DFT results

Crystal & Symmetry & Case & Theory & Remark & Result \\
\hline
calcium zirconium oxide (Ca$_{2}$ZrO$_{4}$) & Pbca, No. 61 & (0 0 1) surface & r²SCAN & on (001), nearest to O & barrier to splitting adsorbed H2 in r2SCAN 0.18 eV; barrier to splitting gaseous H2 in r2SCAN 0.03 eV; transition-state energy for splitting H2 in r2SCAN 0.03 eV \\
Ti6CCl14 & Cmce & (010) surface & r²SCAN & on (010), nearest to Cl and Ti & barrier to splitting adsorbed H2 in r2SCAN 1.60 eV; barrier to splitting gaseous H2 in r2SCAN 1.43 eV; energy of H2's fragments side by side in r2SCAN 1.25 eV; transition-state energy for splitting H2 in r2SCAN 1.43 eV \\
indium niobium molybdenum oxide (InNb$_{2}$MoO$_{6}$) & Amm2, No. 38 & (0 1 0) surface & r²SCAN & on (010), next to Mo and Nb & barrier to splitting adsorbed H2 in r2SCAN 0.08 eV; transition-state energy for splitting H2 in r2SCAN -0.15 eV; energy of H2's fragments side by side in r2SCAN -0.38 eV \\
intermetallic TaW$_{7}$ (1 1 0) surface & Im$\bar{3}$m, No. 229 & - & r²SCAN & on the W side of (110), next to W & barrier to splitting adsorbed H2 in r2SCAN 0.00 eV; energy of H2's fragments side by side in r2SCAN -1.73 eV; transition-state energy for splitting H2 in r2SCAN -0.44 eV \\
rhodium ruthenium telluride (Rh$_{6}$RuTe$_{8}$) & P$\bar{3}$m1, No. 164 & (10$\bar{1}$0) surface & r²SCAN & on the second side of (10−10), next to Ru & barrier to splitting adsorbed H2 in r2SCAN 0.43 eV; transition-state energy for splitting H2 in r2SCAN -0.11 eV; energy of H2's fragments side by side in r2SCAN -0.27 eV \\
ScHf6TaGe16 & P1 & (1-10) surface & r²SCAN & on the HfTaGe6 side of (1−10), next to Ta & barrier to splitting adsorbed H2 in r2SCAN 0.32 eV; transition-state energy for splitting H2 in r2SCAN -0.21 eV \\
YNiSi3 & Cmmm & (131) surface & r²SCAN & on (131), next to Ni & barrier to splitting adsorbed H2 in r2SCAN 0.17 eV; transition-state energy for splitting H2 in r2SCAN -0.29 eV \\
C49 titanium disilicide (1 3 1) surface & - & - & r²SCAN & on (131), next to Ti & barrier to splitting adsorbed H2 in r2SCAN 0.42 eV; transition-state energy for splitting H2 in r2SCAN -0.03 eV \\
intermetallic Ni$_{4}$Cu$_{7}$Zn (0001) surface & P6$_{3}$, No. 173 & - & r²SCAN & on the NiCuZn side of (0001), next to Ni & barrier to splitting adsorbed H2 in r2SCAN 0.10 eV; transition-state energy for splitting H2 in r2SCAN -0.39 eV \\
scandium titanium nitride (ScTi$_{9}$N$_{9}$) & P$\bar{1}$, No. 2 & ($\bar{1}$ 2 1) surface & r²SCAN & on (−121), next to Ti & barrier to splitting adsorbed H2 in r2SCAN 0.37 eV; barrier to splitting gaseous H2 in r2SCAN 0.21 eV; energy of H2's fragments side by side in r2SCAN -0.74 eV; transition-state energy for splitting H2 in r2SCAN 0.21 eV \\
Ag$_{2}$CdSSnTe$_{3}$ (0 1 0) surface & Cm, No. 8 & - & r²SCAN & on (010), next to Cd and Te & barrier to splitting adsorbed H2 in r2SCAN 1.14 eV; barrier to splitting gaseous H2 in r2SCAN 1.07 eV; transition-state energy for splitting H2 in r2SCAN 1.07 eV \\
Ba$_{3}$O$_{2}$Te (0 1 1) surface & Immm, No. 71 & - & r²SCAN & on (011), nearest to Ba and O & barrier to splitting adsorbed H2 in r2SCAN 0.07 eV; transition-state energy for splitting H2 in r2SCAN -0.03 eV \\
intermetallic MoGaAl (0 0 1) surface & I4$_{1}$/amd, No. 141 & - & r²SCAN & on (001), next to Mo & barrier to splitting adsorbed H2 in r2SCAN 0.11 eV; energy of H2's fragments side by side in r2SCAN -0.73 eV; transition-state energy for splitting H2 in r2SCAN -0.54 eV \\
Y6Mg3O2N2Se6F2 & P-1 & (-212) surface & r²SCAN & on (−212), next to N and Y & barrier to splitting adsorbed H2 in r2SCAN 0.40 eV; barrier to splitting gaseous H2 in r2SCAN 0.25 eV; transition-state energy for splitting H2 in r2SCAN 0.25 eV \\